Simulation summary

Calculations on a (111) rs-SrO/rs-BaO SL (3 and 1 cation planes in turn, stress-free) with PBEsol (remark: not checked against measurements) yield an energy relative to 0.75 rock-salt SrO + 0.25 rock-salt BaO of 29.8 meV per formula unit. With DD-r2SCAN, we obtain for the vacancy–vacancy complex (V_{Hf}–V_{O}) in monoclinic HfO2 (P2_1/c, No. 14) (on the O site with 3 Hf neighbours at a mean 2.08 Å, net spin 2 μB at charge +2 and 1 μB at charge +1) (remark: the host also self-traps holes; from an extrapolated curve; such barriers missed their lab check, and real ones can be far lower) a classical capture barrier from the configuration-coordinate curves (hole capture at charge +1) of 0.01 eV and a Marcus capture barrier (hole capture at charge +1) of 0.02 eV.